DFT results

Within DFT (r2SCAN), HfCaO (space group Pmmn) (treated as non-magnetic) is found to have an average volume per atom of 17.1 A^3/atom.